Simulation summary

| Compound | Symmetry | Functional | Real part ε_1 of the complex permittivity for 633 nm light | Optical dielectric constant (imaginary part, 633 nm) |
|---|---|---|---|---|
| H2SY2 | P-3m1 | r²SCAN | 0.77 | 8.6 |